Calculated properties

Task: estimate the r2SCAN with HSE06 band edges result for the CdSe(10$\bar{1}$0)–Au interface (remark: this method failed a lab check: a barrier's change between two contacts on one III–V crystal; this method failed a lab check: a barrier's change between two nitrides or other such compounds on Si or Ge).
Answer: Schottky barrier to the conduction band 0.412 eV and Schottky barrier to the valence band 1.00 eV
Experimentally, Au on CdSe has a Schottky barrier for electrons of 0.49 eV (300 K, n-type).

Task: estimate the r2SCAN result for the GaAs(100)–ErAs interface.
Answer: areal energy density of the interface 0.875 J/m²

Q: What does r2SCAN+rVV10 give for Fm-3m LaP(100) on Ia-3 Sc2O3(100)?
A: The work of separation is 1.39 J/m², the minimum atom–atom distance between film and substrate is 2.26 Å and the interfacial dipole energy is 1.24 eV.

Q: What does r2SCAN+rVV10 give for a cubic Au(110)/hexagonal CdS(10$\bar{1}$0) stack (remark: this method failed a lab check: work of separation)?
A: The work of separation is 1.08 J/m².

Q: What does r2SCAN+rVV10 with HSE06 band edges give for F-43m GaP(110) on I-42d CuBSe2(101)?
A: The valence band offset (film relative to the substrate) is -0.472 eV and the conduction band offset (film relative to the substrate) is -0.604 eV.

Task: estimate the r2SCAN+rVV10 result for the Cr(110)/MgTiO$_3$(10$\bar{1}$4) interface.
Answer: metal–substrate distance 1.25 Å

Task: estimate the r2SCAN+rVV10 with HSE06 band edges result for tetragonal ThOTe(001) covered by tetragonal Ni$_3$P(110) (remark: this method failed a lab check: a barrier's change between two metals on one substrate).
Answer: Schottky barrier to the conduction band -0.163 eV and Schottky barrier to the valence band 0.705 eV

Q: What does r2SCAN+rVV10 give for Fm-3m Pt(110) on P-31m Ta2N(10-10), fit 2?
A: The work of separation is 5.00 J/m², the minimum atom–atom distance between film and substrate is 2.09 Å and the Φ(film) − Φ(substrate) is 1.27 eV.

Task: estimate the r2SCAN+rVV10 result for a hexagonal LaSeF(10$\bar{1}$0)/orthorhombic Sb$_2$Se$_3$(100) stack.
Answer: work of separation 0.199 J/m², minimum atom–atom distance between film and substrate 2.71 Å and interfacial dipole energy 0.178 eV

Task: estimate the r2SCAN+rVV10 result for a rhombohedral PdCoO$_2$(01$\bar{1}$5)/cubic NaCl(100) stack (remark: this method failed a lab check: work of separation).
Answer: work of separation 0.550 J/m²

Task: estimate the r2SCAN with HSE06 band edges result for the Hf–a-ZrO$_2$ interface (remark: a learned potential made the glass; doubtful).
Answer: Schottky barrier to the valence band 4.18 eV

Task: estimate the r2SCAN+rVV10 with HSE06 band edges result for the rhombohedral Ga$_2$O$_3$(0001)/cubic InAs(111)A heterojunction.
Answer: valence band offset (film relative to the substrate) -3.36 eV and conduction band offset (film relative to the substrate) 0.982 eV

Q: What does r2SCAN give for TiV in Pm$\bar{3}$m, #221?
A: The G is 61 GPa and the Young modulus is 156 GPa.

Task: estimate the r2SCAN+rVV10 result for a monoclinic Pt$_3$Si(10$\bar{1}$)/monoclinic Cu$_2$GeSe$_3$(010) stack.
Answer: minimum atom–atom distance between film and substrate 2.30 Å and interfacial dipole energy 0.347 eV

Q: What does HSE06 + SOC give for In0.375Al0.625P0.9375Sb0.0625/ZnS0.4375Te0.5625 on GaAs(110)?
A: The valence band offset (first layer relative to the second layer) is -0.161 eV, the calculated band gap of the first layer is 1.91 eV and the calculated band gap of the second layer is 2.04 eV.

Q: What does r2SCAN give for ordered MgTe$_{0.125}$S$_{0.875}$ in F$\bar{4}$3m, #216?
A: The incompressibility is 56 GPa.